DFT results

Calculations on KSbF6 in Ccce with r²SCAN yield a formation energy per atom of -2.77 eV per atom.

Calculations on GdInNi in P-62m with r²SCAN yield a magnetic moment of 2.49 μ_B/atom.

Measurements on SiO2 (P3221) find a band gap of 9.3 eV (quartz, single crystal, 298 K, indirect). Calculations on α-quartz SiO2 in P3221 with r2SCAN+U yield a theoretical E_g of 6.60 eV.

Calculations on CaEuS2 in P4/mmm with r²SCAN yield a magnetic moment of 1.75 μ_B/atom.

Calculations on Cl2RbTl in Pmma with HSEsol yield a theoretical smallest direct gap of 3.51 eV, a theoretical fundamental gap including spin–orbit effects of 3.22 eV, a density of 4.90 g/cm3 and an energy above the convex hull of competing phases of 29 meV atom⁻¹.

Calculations on NaAuS2 in Amm2 (no spin) with HSE yield a formation energy per atom of -0.52 eV per atom.

Calculations on AgPS3 in C2/m with r²SCAN yield a theoretical E_g of 1.56 eV.

Calculations on Li3Zn2B2O5(BO3) in Amm2 with r²SCAN yield a magnetic moment of 0.00 μ_B/atom.

With r²SCAN, we obtain for AlBa2O6W in Fm-3m a density of 7.73 g/cm3, an energy above the convex hull of competing phases of 107 meV atom⁻¹, a cohesive energy per atom of 6.19 eV per atom and a DOS(E_F) of 0.20 per eV per atom.

Calculations on Al8C3N4 in R-3m with GGA-PBE yield a formation energy per atom of -0.67 eV per atom.

Experimentally, FeO3V (phase not stated) has a saturation moment per atom of 0.03 μB (4.2 K, at 11 kG, weak net moment, vibrating coil magnetometer). With r²SCAN, we obtain for FeO3V in C2/m a maximum local magnetic moment of 3.53 μ_B, a μ_0M_s of 0.69 T, an absolute spin polarisation at the Fermi level of 100 % and a FM stabilisation energy against the most favourable competing order of -51.6 meV per magnetic atom.

With GGA-PBE, we obtain for La3V4O12 in Pmm2 a density of 5.94 g/cm3, an energy above the convex hull of competing phases of 55 meV atom⁻¹, a cohesive energy per atom of 6.63 eV per atom and a DOS(E_F) of 0.34 per eV per atom.

With HSE06 with spin-orbit coupling, we obtain for ordered Cd0.5Zn0.5S in I-42d a theoretical E_g of 2.62 eV.

When CrF2 (distorted rutile, P21/c) is measured, the ordered moment is 4 μB (for Cr). With r2SCAN+U, we obtain for CrF2 (chromium(II) fluoride) in Pbca a maximum local magnetic moment of 3.12 μ_B, a μ_0M_s of 1.26 T and a FM stabilisation energy against the most favourable competing order of 5.9 meV per magnetic atom.

Calculations on Li4Cu2Se3 in P-3m1 with r2SCANh yield a theoretical E_g of 2.08 eV.

Calculations on YPd2Cd in Fm-3m with r²SCAN yield an atomic volume of 19.1 Å^3/atom.